First-principles data

| Compound | Space group | Functional | Closest Ba–O contact distance [Å] | Closest Ba–Rh contact distance [Å] |
|---|---|---|---|---|
| Ba8Rh3O | R-3m | r2SCAN+rVV10 | 2.81 | 2.99 |